First-principles data

orthorhombic ScPtCoCu (Pmmm, #47) by GGA-PBEsol => electronic density of states near the Fermi level (within about 0.2 eV) 0.911 states/eV per atom, average vF 2.191 10⁵ m/s, degree of spin polarisation around EF -74.85 %, max. atomic spin moment ms 0.714 μB
tetragonal Mg₂Ta₂Sc (I4/mmm, #139) by HSE => electronic density of states near the Fermi level (within about 0.2 eV) 0.395 states/eV per atom
rhombohedral Nb₂Co₃Cu (R3̄m, #166), biaxially strained by +2% in the (101̄0) plane by GGA-PBEsol => electronic density of states near the Fermi level (within about 0.2 eV) 1.444 states/eV per atom, E_strain 13.35 meV per atom, average of the two in-plane principal stresses (tension taken as positive) 8.280 GPa
hexagonal Au₅Zn (P6̄2m, #189), -1.5% strain along [0001], no Poisson relaxation by GGA-PBEsol => electronic density of states near the Fermi level (within about 0.2 eV) 0.276 states/eV per atom, E_strain 2.774 meV per atom, applied uniaxial stress (σ > 0 for tension) -3.222 GPa